Within HSE06, the complex formed by phosphorus-site nitrogen and a phosphorus vacancy defect (NP–VP) in InP (indium phosphide) (charge 0, spin 1/2, about C1 symmetry, nucleus: P with 4 In at 2.54 to 2.64 Å, 2.64 Å from the atom with the most spin, mean of 2 alike) (remark: this charge is never the stable one; the isotropic part lacks core polarization) is found to have a ³¹P A-tensor principal component of least magnitude of 155 MHz, a ³¹P principal hyperfine coupling constant (intermediate in magnitude) of 157 MHz and a ³¹P principal hyperfine coupling constant (largest in magnitude) of 217 MHz.